{"compound": "alpha-Al2O3", "space_group": "R-3c", "system": "N on O's site next to N on O's site, charge -1, spin 1/2, about C1 symmetry", "method": "HSE06", "net spin on all the Al atoms [electrons]": 0.04, "net spin on all the N atoms [electrons]": 0.88, "net spin on all the O atoms [electrons]": 0.07}
{"compound": "wurtzite aluminum nitride", "system": "Al antisite on the N site (Al_N), net charge -1, electron spin 1/2, roughly Cs local symmetry", "method": "HSE06", "net spin on all the Al atoms [electrons]": 0.74, "net spin on all the N atoms [electrons]": 0.26}